Computed values

Within PBEsol (partly with r2SCAN force constants) + T-matrix and Boltzmann transport, Na on Zn's site in ZnInGaO4 (R3m) (ordered model, charge -1, no free-carrier scattering, 1e20 defects/cm³) (remark: the same calculation in r2SCAN missed its lab check on dopants that give free carriers; the defect's scattering is probably a little low; the change in the bonds probably reaches beyond the atoms calculated; the real, disordered material conducts heat much less well) is found to have a lattice thermal conductivity at 300 K (along c) of 15.7 W/(m K).
Within r2SCAN + T-matrix and Boltzmann transport, a zinc interstitial in AlSb (F-43m) (neutral) (remark: this method missed its lab check) is found to have a lattice thermal conductivity at 300 K (1e17 defects/cm³) of 62.6 W/(m K), a lattice thermal conductivity at 300 K (1e18 defects/cm³) of 61.0 W/(m K), a lattice thermal conductivity at 300 K (1e19 defects/cm³) of 50.4 W/(m K), a lattice thermal conductivity at 300 K (1e20 defects/cm³) of 25.5 W/(m K) and a lattice thermal conductivity at 300 K (1e21 defects/cm³) of 9.13 W/(m K).
Within r2SCAN + T-matrix and Boltzmann transport, barium incorporated on the indium sublattice in bixbyite In$_2$O$_3$ (Ia-3) (S6-symmetric In site, charge -1, no free-carrier scattering, 1e20 defects/cm³) (remark: this method missed its lab check on dopants that give free carriers; the defect's scattering is probably a little low) is found to have a lattice thermal conductivity at 300 K (free paths limited by boundaries to 20 nm) of 3.35 W/(m K), a lattice thermal conductivity at 300 K (free paths limited by boundaries to 100 nm) of 5.14 W/(m K) and a lattice thermal conductivity at 300 K (free paths limited by boundaries to 1000 nm) of 7.97 W/(m K).
Sulfur incorporated on the nitrogen sublattice in β-Si$_3$N$_4$ (2c (on the threefold axis) N site, charge -1, no free-carrier scattering, 1e20 defects/cm³) was studied in HSE06 (partly with r2SCAN force constants) + T-matrix and Boltzmann transport (remark: the same calculation in r2SCAN missed its lab check on dopants that give free carriers; the defect's scattering is probably a little low; this method makes the pure crystal's conductivity far too high), where its lattice thermal conductivity at 300 K (perpendicular to c) equals 78.7 W/(m K) and its lattice thermal conductivity at 300 K (along c) equals 148 W/(m K).
Interstitial Co in 4H-SiC (P63mc) (4H polytype, charge +1, 2 unpaired electrons, no free-carrier scattering, averaged over directions) was studied in HSE06 (partly with r2SCAN force constants) + T-matrix and Boltzmann transport (remark: the same calculation in r2SCAN missed its lab check on dopants that give free carriers; the defect's scattering is probably a little low; leaves out scattering by the defect's spin or reorientation; rough, as it's largely extrapolated to long waves), where its lattice thermal conductivity at 300 K (1e21 defects/cm³) equals 81.6 W/(m K).
Ce on Ga's site in β-Ga2O3 (C2/m) (octahedral Ga site, charge +1, no free-carrier scattering, 1e20 defects/cm³, averaged over directions) was studied in PBEsol (partly with r2SCAN force constants) + T-matrix and Boltzmann transport (remark: the same calculation in r2SCAN missed its lab check on dopants that give free carriers; the defect's scattering is probably a little low), where its lattice thermal conductivity at 300 K (with only the defect's force-constant change) equals 12.8 W/(m K).
Within r2SCAN + T-matrix and Boltzmann transport, interstitial C in α-Al2O3 (R-3c) (charge -2, no free-carrier scattering, averaged over directions) (remark: this method missed its lab check on dopants that give free carriers; the defect's scattering is probably a little low) is found to have a lattice thermal conductivity at 300 K (1e17 defects/cm³) of 39.5 W/(m K), a lattice thermal conductivity at 300 K (1e18 defects/cm³) of 39.3 W/(m K), a lattice thermal conductivity at 300 K (1e19 defects/cm³) of 37.5 W/(m K), a lattice thermal conductivity at 300 K (1e20 defects/cm³) of 27.6 W/(m K) and a lattice thermal conductivity at 300 K (1e21 defects/cm³) of 12.9 W/(m K).
Cl on O's site in rutile SnO2 (P42/mnm) (charge +1, no free-carrier scattering, 1e20 defects/cm³, averaged over directions) was studied in HSE06 (partly with r2SCAN force constants) + T-matrix and Boltzmann transport (remark: the same calculation in r2SCAN missed its lab check on dopants that give free carriers; the defect's scattering is probably a little low; rough, as an atom is too loosely held to be harmonic), where its lattice thermal conductivity at 300 K (free paths limited by boundaries to 20 nm) equals 10.9 W/(m K), its lattice thermal conductivity at 300 K (free paths limited by boundaries to 100 nm) equals 19.9 W/(m K) and its lattice thermal conductivity at 300 K (free paths limited by boundaries to 1000 nm) equals 30.8 W/(m K).
A carbon interstitial in zinc blende BN (charge -1, 1 unpaired electron, no free-carrier scattering, 1e20 defects/cm³) was studied in HSE06 (partly with r2SCAN force constants) + T-matrix and Boltzmann transport (remark: the same calculation in r2SCAN missed its lab check on dopants that give free carriers; the defect's scattering is probably a little low; leaves out scattering by the defect's spin or reorientation; from a small supercell, whose images affect the defect strongly), where its lattice thermal conductivity at 300 K (with only the defect's force-constant change, as if it had no mass) equals 440 W/(m K).
Erbium incorporated on the hafnium sublattice in m-HfO$_2$ (charge -1, no free-carrier scattering, averaged over directions) was studied in PBEsol (partly with r2SCAN force constants) + T-matrix and Boltzmann transport (remark: the same calculation in r2SCAN missed its lab check on dopants that give free carriers; the defect's scattering is probably a little low; the host's anharmonic force constants fit less well than usual), where its lattice thermal conductivity at 300 K (1e17 defects/cm³) equals 13.1 W/(m K), its lattice thermal conductivity at 300 K (1e18 defects/cm³) equals 13.1 W/(m K), its lattice thermal conductivity at 300 K (1e19 defects/cm³) equals 13.1 W/(m K), its lattice thermal conductivity at 300 K (1e20 defects/cm³) equals 12.7 W/(m K) and its lattice thermal conductivity at 300 K (1e21 defects/cm³) equals 10.4 W/(m K).
A vacancy on Te's site in ZnTe (F-43m) (charge +2, no free-carrier scattering) was studied in HSE06 (partly with r2SCAN force constants) + T-matrix and Boltzmann transport (remark: the same calculation in r2SCAN missed its lab check on dopants that give free carriers; the defect's scattering is probably a little low; a lower structure may have been missed; this charge state may not be the stable one), where its lattice thermal conductivity at 300 K (1e17 defects/cm³) equals 17.9 W/(m K), its lattice thermal conductivity at 300 K (1e18 defects/cm³) equals 17.3 W/(m K), its lattice thermal conductivity at 300 K (1e19 defects/cm³) equals 13.8 W/(m K), its lattice thermal conductivity at 300 K (1e20 defects/cm³) equals 6.32 W/(m K) and its lattice thermal conductivity at 300 K (1e21 defects/cm³) equals 2.04 W/(m K).
Within HSE06 (partly with r2SCAN force constants) + T-matrix and Boltzmann transport, manganese incorporated on the gallium sublattice in hexagonal GaN (charge +2, 2 unpaired electrons, no free-carrier scattering, 1e20 defects/cm³, averaged over directions) (remark: the same calculation in r2SCAN missed its lab check on dopants that give free carriers; the defect's scattering is probably a little low; leaves out scattering by the defect's spin or reorientation; the change in the bonds probably reaches beyond the atoms calculated; from a small supercell, whose images affect the defect strongly) is found to have a lattice thermal conductivity at 300 K (with only the defect's force-constant change) of 161 W/(m K).